{"compound": "Ga replacing Ge at site 6 of an amorphous Ti0.33(Si,Ge)0.67 film in contact with Si0.5Ge0.5 (sample 3, coordination: 3 Ti, 1 Ge, 2 Si)", "method": "HSE06+SOC", "segregation energy from the bulk [eV]": -0.859, "shift of the electron barrier [eV]": 0.0869}
{"compound": "O-covered Ni(111) under a strain of +3%", "method": "PET-MAD (a learned potential)", "O adsorption energy at 1/4 ML [eV]": -3.72, "O adsorption energy from 1/4 to 1/2 ML [eV]": -2.91, "O adsorption energy from 1/2 to 1 ML [eV]": -1.30, "upright O vibration at 1/4 ML [cm⁻¹]": 509}
{"compound": "Σ11(113) grain boundary in Rh with substitutional P at the loose site", "method": "PET-MAD (a learned potential)", "segregation energy per defect [eV]": -1.11, "boundary energy [J/m²]": -1.05, "excess volume [Å]": 1.00}
{"compound": "O_ads on Ru(0001) covered with one monolayer of Pt and then dosed with 1 L of O2 at 450 K", "method": "kinetic Monte Carlo on PET-MAD (a learned potential)", "oxygen coverage [ML]": 0.27}
{"compound": "Si hopping along Si⁰-Si²⁺-NH(for O) at a rough Si(001)/SiO2 interface (entry 27: Si-Si 2.45 Å, Si-O-Si 142°) at +1.7% strain", "method": "PET-MAD (a learned potential)", "formation energy relative to the atom in crystalline Si [eV]": 2.80, "energy change in the hop [eV]": -0.410}
{"compound": "substitutional Ga on Si site 4 of plane 4, with 4 Si nearest neighbors, in sample 1 of an amorphous Ti0.33Si0.67 contact to Si", "method": "r2SCAN (VASP, relaxed, k points: 4)", "segregation energy from the bulk [eV]": -0.346, "shift of the electron barrier [eV]": 0.540, "volume added by the dopant [Å³]": 0.688}
{"compound": "oxygen on Rh(111) at -2% strain", "method": "PET-MAD (a learned potential)", "O adsorption energy at 1/4 ML [eV]": -2.78, "O adsorption energy from 1/4 to 1/2 ML [eV]": -2.28, "O adsorption energy from 1/2 to 1 ML [eV]": -0.976, "upright O vibration at 1/4 ML [cm⁻¹]": 532}
{"compound": "As for Si in plane 2 (site 1, with 4 Si as neighbours) at a contact of amorphous Ti0.50Si0.50 on Si, sample 1", "method": "r2SCAN (our DFT code, unrelaxed)", "segregation energy from the bulk [eV]": -0.536, "shift of the electron barrier [eV]": -0.200}
{"compound": "Si⁴⁺–O–Si⁴⁺ diffusion path of platinum across site 6 (Si–O–Si = 126°) in a-SiO2 structure A", "method": "HSE06 (CP2K, on relaxed structures)", "energy change in the hop [eV]": 0.504, "migration barrier [eV]": 0.992}
{"compound": "Se jump along Si(0)-Si(II)-O in model B of the Si(001)–SiO2 interface with a strain of -1.5% and a net charge of +1 (entry no. 55, Si-Si distance 2.36 Å, Si-O-Si angle 153°)", "method": "PET-MAD (a learned potential)", "energy change in the hop [eV]": 1.73, "migration barrier [eV]": 2.33}
{"compound": "Mo Σ3(111) GB with O interstitials at sites 1 and 3 in a 3× supercell", "method": "PET-MAD (a learned potential)", "segregation energy per defect [eV]": -1.86, "excess volume [Å]": 0.447}
{"compound": "Ga hopping along O-Sc(for Si⁴⁺)-O at a Si(110)/SiO2 interface, model C (around 1: Si-O-Si 123° and 144°) at -2.5% strain", "method": "PET-MAD (a learned potential)", "energy change in the hop [eV]": 0.196, "migration barrier [eV]": 0.361}
{"compound": "S impurity occupying Si site 6 in layer 1 of an amorphous Ti0.50Si0.50 contact to Si (4 Ti and 3 Si neighbors, wide sample 4)", "method": "PET-MAD (a learned potential, unrelaxed)", "segregation energy from the bulk [eV]": -1.37}
{"compound": "B for Ge in plane 4 (site 3, with 3 Ge and 1 Si as neighbours) at a contact of amorphous Ti0.50(Si,Ge)0.50 on Si0.5Ge0.5, sample 3", "method": "PET-MAD (a learned potential, unrelaxed)", "segregation energy from the bulk [eV]": 0.00678}
{"compound": "Ru (10-15) grain boundary with O at interstitial site 2, substitutional C at the loose site and substitutional O at the tight site", "method": "PET-MAD (a learned potential)", "segregation energy per defect [eV]": -0.761, "boundary energy [J/m²]": 0.571, "excess volume [Å]": 0.810}
{"compound": "B dopant occupying Si site 3 in plane 1 of an amorphous Ti0.33Si0.67 contact to Si (1 Ti and 4 Si nearest neighbors, sample 3)", "method": "r2SCAN (VASP, relaxed)", "segregation energy from the bulk [eV]": -0.436, "shift of the electron barrier [eV]": 0.267, "volume added by the dopant [Å³]": -10.2}
{"compound": "B migration in the +1 charge state along Si³⁺–O–Si³⁺ at the Si(110)/SiO2 interface (model E, across site 21, Si–O–Si angle 139°)", "method": "PET-MAD (a learned potential)", "formation energy relative to the atom in crystalline Si and a host with the same charge [eV]": 2.50, "energy change in the hop [eV]": 0.124}
{"compound": "reaction in which Al(SiH3) inserts into the bond between H3Si and SiH3", "method": "OrbMol (a learned potential, on PBE0 structures)", "insertion barrier [kJ/mol]": 88.64, "reaction energy [kJ/mol]": -103.35, "singlet-triplet gap of the attacker [kJ/mol]": 124.12}
{"compound": "reaction in which BF inserts into the bond between H3Si and NH2", "method": "OrbMol (a learned potential, on PBE0 structures)", "binding energy of the complex [kJ/mol]": 3.79, "insertion barrier [kJ/mol]": 15.64, "reaction energy [kJ/mol]": -257.86}
{"compound": "oxygen on Pd(111) at +2% strain", "method": "PET-MAD (a learned potential)", "O adsorption energy at 1/4 ML [eV]": -2.35, "O adsorption energy from 1/4 to 1/2 ML [eV]": -1.75, "O adsorption energy from 1/2 to 1 ML [eV]": -0.423, "upright O vibration at 1/4 ML [cm⁻¹]": 442}
{"compound": "insertion reaction of SiCl2 with the ClH2Si-Cl bond", "method": "ωB97M-V (Psi4, def2-TZVPD)", "binding energy of the complex [kJ/mol]": 14.17, "insertion barrier [kJ/mol]": 46.41, "reaction energy [kJ/mol]": -124.05}
{"compound": "O adlayer on a monolayer Pt film on the Pd(111) substrate", "method": "r2SCAN (VASP)", "O adsorption energy at 1/4 ML [eV]": -1.22, "O adsorption energy from 1/4 to 1/2 ML [eV]": -0.531, "O adsorption energy from 1/2 to 1 ML [eV]": 0.563, "upright O vibration at 1/4 ML [cm⁻¹]": 486}
{"compound": "adsorbed oxygen on a single-layer Ni skin on Hf(0001) (slab strained by -2%)", "method": "PET-MAD (a learned potential)", "O adsorption energy at 1/4 ML [eV]": -5.67, "O adsorption energy from 1/4 to 1/2 ML [eV]": -4.56, "O adsorption energy from 1/2 to 1 ML [eV]": -0.749, "upright O vibration at 1/4 ML [cm⁻¹]": 356}
{"compound": "(10-12) Ru GB with C solute in interstitial void 3", "method": "r2SCAN", "segregation energy per defect [eV]": -0.158, "excess volume [Å]": 0.526}
{"compound": "Σ3 (110) twist grain boundary in Mo with S at interstitial site 1 and C at interstitial site 2", "method": "r2SCAN (CP2K, on a learned potential's structure)", "specific resistance [fΩ m²]": 1.305}
{"compound": "selenium dopant replacing germanium at site 6 of plane 1, next to 3 Ti, 3 Ge and 2 Si atoms, in an amorphous Ti0.50(Si,Ge)0.50 contact to Si0.5Ge0.5 (wide sample 3)", "method": "r2SCAN (VASP, unrelaxed)", "segregation energy from the bulk [eV]": -1.80, "shift of the electron barrier [eV]": -0.126}
{"compound": "O hopping along O-Si⁴⁺-O at a Si(001)/SiO2 interface, model B (around 22: Si-O-Si 150° and 152°)", "method": "PET-MAD (a learned potential)", "formation energy relative to the atom in crystalline Si [eV]": 4.48, "migration barrier [eV]": 0.412}
{"compound": "O-covered Pt(111) under a strain of -2.2%", "method": "PET-MAD (a learned potential)", "O adsorption energy at 1/4 ML [eV]": -1.94, "O adsorption energy from 1/4 to 1/2 ML [eV]": -1.10, "O adsorption energy from 1/2 to 1 ML [eV]": 0.229, "upright O vibration at 1/4 ML [cm⁻¹]": 478}
{"compound": "Si⁰→Si¹⁺→O hop of antimony at the (111)-oriented Si/SiO2 interface (structural model A, entry no. 40, Si–Si = 2.33 Å, Si–O–Si = 140°) with +5.0% applied strain", "method": "r2SCAN (CP2K, on a learned potential's structure, spin orbit: False)", "energy change in the hop [eV]": 1.38, "migration barrier [eV]": 1.85}
{"compound": "a (20-23) grain boundary in Ru with S for its roomy atom and S for its tight atom", "method": "PET-MAD (a learned potential)", "segregation energy per defect [eV]": -1.17, "boundary energy [J/m²]": 0.277, "excess volume [Å]": 1.04}
{"compound": "O_ads on Ir(111) covered with one monolayer of Pt and then dosed with 3 L of O2 at 350 K", "method": "the mean of r2SCAN and BEEF-vdW", "adsorption energy of the last O atoms [eV]": -0.636, "mean O adsorption energy [eV]": -0.567}
{"compound": "a Σ13(510) grain boundary in W with B in hole 1", "method": "r2SCAN (VASP, on a learned potential's structure, mesh ang: 32)", "segregation energy per defect [eV]": -4.39}